[r2SCAN meta-GGA] C4TaUZr2 (No. 160): formation energy = -0.77 eV/atom
[r2SCAN+rVV10] Cs3CuZn2As3 (P-62m), no spin: atomic volume = 29.4 Å^3/atom
[r2SCAN meta-GGA] perovskite O3OsSr (No. 62): atomic volume = 12.3 Å^3/atom
[r2SCAN+rVV10] C3ILi (No. 147): formation energy = -0.52 eV/atom